DFT results

A (001)-oriented film of CsI (about 8 Å thick, with thallium in place of the outermost cesium) was studied in DFT (PBEsol), where its avg. NN distance r$_{NN}$ equals 3.132 Å, its thickness t measured between outermost atomic centres equals 3.137 Å and its nearest-neighbour separation between a substitutional atom and the host film equals 3.132 Å. Within DFT-LDA, a (100) slab of orthorhombic Ir$_{2}$NiSi$_{6}$ (Immm) (5.9 Å thick) is found to have an avg. NN distance r$_{NN}$ of 2.330 Å, a slab thickness d between the centres of the outermost atoms of 3.977 Å and a shortest interatomic distance of 2.287 Å. The (010) surface of MoW5 (Cmmm) (20.2 Å film) was studied in DFT (PBE), where its avg. NN distance r$_{NN}$ equals 2.725 Å, its slab thickness d between the centres of the outermost atoms equals 17.88 Å and its shortest interatomic distance equals 2.682 Å. Within PBE+D3(BJ), a 2D sheet of rhombohedral InGaSSe (R3m) (1 layer thick) is found to have an avg. NN distance r$_{NN}$ of 2.512 Å, a thickness t measured between outermost atomic centres of 5.054 Å and a lattice parameter a of 3.797 Å. The (100) surface of β-tin-type InSb (I-4m2) (14.5 Å film) was studied in DFT (PBEsol), where its avg. NN distance r$_{NN}$ equals 2.984 Å, its slab thickness d between the centres of the outermost atoms equals 11.99 Å and its shortest interatomic distance equals 2.958 Å. The (110) surface of RhPd (P4/mmm) (5.8 Å film) was studied in DFT (PBEsol), where its avg. NN distance r$_{NN}$ equals 2.649 Å, its slab thickness d between the centres of the outermost atoms equals 3.822 Å and its shortest interatomic distance equals 2.622 Å. Within DFT (PBE), a (101)-oriented film of NiFe (about 8 Å thick, with ruthenium in place of the outermost iron) is found to have an avg. NN distance r$_{NN}$ of 2.508 Å, a thickness t measured between outermost atomic centres of 6.253 Å and a nearest-neighbour separation between a substitutional atom and the host film of 2.513 Å. Within DFT (PBE), a (10-10) slab of rhombohedral HfZrC$_{2}$ (R-3m) (3.8 Å thick) is found to have an avg. NN distance r$_{NN}$ of 2.173 Å, a slab thickness d between the centres of the outermost atoms of 2.326 Å and a shortest interatomic distance of 2.146 Å. A (100) slab of tetragonal BaZnPF (P4/nmm) (8.3 Å thick) was studied in DFT (PBE), where its avg. NN distance r$_{NN}$ equals 2.485 Å, its slab thickness d between the centres of the outermost atoms equals 6.640 Å and its shortest interatomic distance equals 2.348 Å. Within PBE+D3(BJ), a 2D sheet of monoclinic WAsBr (Pm) (1 layer thick) is found to have an avg. NN distance r$_{NN}$ of 2.605 Å, a thickness t measured between outermost atomic centres of 3.999 Å, a lattice parameter a of 3.114 Å and a b lattice parameter of 6.023 Å. The (11-20) surface of AgInTe2 (R3m) (4.4 Å film) was studied in DFT (PBEsol), where its avg. NN distance r$_{NN}$ equals 2.829 Å, its slab thickness d between the centres of the outermost atoms equals 3.551 Å and its shortest interatomic distance equals 2.792 Å. A (010) slab of monoclinic HfZrO$_{4}$ (Pc) (10.1 Å thick) was studied in DFT (PBEsol), where its avg. NN distance r$_{NN}$ equals 2.052 Å, its slab thickness d between the centres of the outermost atoms equals 9.264 Å and its shortest interatomic distance equals 1.948 Å. Within DFT (PBE), the (10-10) surface of hcp Pt (P63/mmc) (9.6 Å film) is found to have an avg. NN distance r$_{NN}$ of 2.738 Å, a slab thickness d between the centres of the outermost atoms of 7.131 Å and a shortest interatomic distance of 2.722 Å. Within DFT (r2SCAN), the (11-20) surface of MgCdS2 (R3m) (6.1 Å film) is found to have an avg. NN distance r$_{NN}$ of 2.415 Å, a slab thickness d between the centres of the outermost atoms of 4.419 Å and a shortest interatomic distance of 2.367 Å. A (110) slab of tetragonal Ca$_{3}$BN$_{3}$ (P4/mmm) (5.0 Å thick) was studied in DFT (PBEsol), where its avg. NN distance r$_{NN}$ equals 1.869 Å, its slab thickness d between the centres of the outermost atoms equals 2.468 Å and its shortest interatomic distance equals 1.360 Å. Within DFT (r2SCAN), the (11-20) surface of AgInSn (P3m1) (6.9 Å film) is found to have an avg. NN distance r$_{NN}$ of 2.810 Å, a slab thickness d between the centres of the outermost atoms of 5.119 Å and a shortest interatomic distance of 2.774 Å. A 2D sheet of monoclinic Sb$_{3}$GaSe$_{4}$Te$_{2}$ (Cm) (1 layer thick) was studied in r2SCAN+D3(BJ), where its avg. NN distance r$_{NN}$ equals 2.730 Å, its thickness t measured between outermost atomic centres equals 6.756 Å, its lattice parameter a equals 4.014 Å and its b lattice parameter equals 7.160 Å. Within PBE+D3(BJ), a 2D sheet of rhombohedral InGaSe$_{2}$ (R3m) (2L) is found to have an avg. NN distance r$_{NN}$ of 2.571 Å, a thickness t measured between outermost atomic centres of 13.27 Å and an average layer-to-layer distance of 8.147 Å. Within DFT (PBEsol), a (11-20) slab of w-InN (7.1 Å thick) is found to have an avg. NN distance r$_{NN}$ of 2.099 Å, a slab thickness d between the centres of the outermost atoms of 5.405 Å and a shortest interatomic distance of 2.064 Å. Within DFT (PBEsol), a (100) slab of tetragonal In$_{2}$BAlN$_{4}$ (I-4) (4.6 Å thick) is found to have an avg. NN distance r$_{NN}$ of 1.752 Å, a slab thickness d between the centres of the outermost atoms of 3.105 Å and a shortest interatomic distance of 1.519 Å. Within DFT (PBE), a (11-20) slab of hexagonal ScV$_{2}$N$_{2}$Br (P-6m2) (4.7 Å thick) is found to have an avg. NN distance r$_{NN}$ of 2.053 Å, a slab thickness d between the centres of the outermost atoms of 5.261 Å and a shortest interatomic distance of 1.853 Å. A (010) slab of orthorhombic Au$_{2}$O$_{3}$ (Fdd2) (9.6 Å thick) was studied in DFT (r2SCAN), where its avg. NN distance r$_{NN}$ equals 1.976 Å, its slab thickness d between the centres of the outermost atoms equals 8.436 Å and its shortest interatomic distance equals 1.948 Å. A sheet of rhombohedral graphite (C) (R-3m) (2 layers) was studied in rev-vdW-DF2, where its avg. NN distance r$_{NN}$ equals 1.423 Å, its thickness t measured between outermost atomic centres equals 3.358 Å and its average layer-to-layer distance equals 3.358 Å. A (100) slab of orthorhombic MnVO$_{4}$ (Cmmm) (9.4 Å thick) was studied in DFT (PBEsol), where its avg. NN distance r$_{NN}$ equals 1.836 Å, its slab thickness d between the centres of the outermost atoms equals 8.792 Å and its shortest interatomic distance equals 1.726 Å. A 2D sheet of monoclinic TaMoSe$_{4}$ (Cm) (1 layer thick) was studied in PBE+D3(BJ), where its avg. NN distance r$_{NN}$ equals 2.559 Å, its thickness t measured between outermost atomic centres equals 3.363 Å, its lattice parameter a equals 3.367 Å and its b lattice parameter equals 5.841 Å. A (001)-oriented film of MnSe (about 10 Å thick, with iron in place of the outermost manganese) was studied in DFT-LDA, where its avg. NN distance r$_{NN}$ equals 2.411 Å, its thickness t measured between outermost atomic centres equals 7.857 Å and its nearest-neighbour separation between a substitutional atom and the host film equals 2.381 Å. Within PBE+D3(BJ), a 2D sheet of 2H-TaS$_{2}$ (P6$_{3}$/mmc) (5L) is found to have an avg. NN distance r$_{NN}$ of 2.468 Å, a thickness t measured between outermost atomic centres of 27.18 Å and an average layer-to-layer distance of 6.011 Å. A (100) slab of orthorhombic MnP (Pnma) (5.2 Å thick) was studied in DFT-LDA (remark: doubtful), where its avg. NN distance r$_{NN}$ equals 2.221 Å, its slab thickness d between the centres of the outermost atoms equals 4.409 Å and its shortest interatomic distance equals 2.192 Å. Within DFT (PBE), a (110) slab of cubic MgLuLi$_{2}$ (Fm-3m) (12.5 Å thick) is found to have an avg. NN distance r$_{NN}$ of 2.978 Å, a slab thickness d between the centres of the outermost atoms of 11.20 Å and a shortest interatomic distance of 2.833 Å. A 2D sheet of orthorhombic Ti$_{4}$N$_{4}$Cl$_{3}$Br (Fmm2) (2L) was studied in r2SCAN+D3(BJ), where its avg. NN distance r$_{NN}$ equals 2.156 Å, its thickness t measured between outermost atomic centres equals 13.33 Å and its average layer-to-layer distance equals 7.962 Å. A 2D sheet of monoclinic PdTaNbSe$_{6}$ (Cm) (2L) was studied in rVV10, where its avg. NN distance r$_{NN}$ equals 2.571 Å, its thickness t measured between outermost atomic centres equals 10.22 Å and its average layer-to-layer distance equals 6.280 Å. A (11-20) slab of rhombohedral TaNbC$_{2}$ (R-3m) (9.4 Å thick) was studied in DFT (r2SCAN), where its avg. NN distance r$_{NN}$ equals 2.155 Å, its slab thickness d between the centres of the outermost atoms equals 7.893 Å and its shortest interatomic distance equals 2.075 Å.